DFT results

- W3Nb [Pm-3n, no. 223]: HSE06 (remark: doubtful: it includes the strain energy of another functional's geometry) E_f 0.20 eV per atom
- Sc6SiGeC2 [Fm-3m]: PBEsol E_f -0.79 eV per atom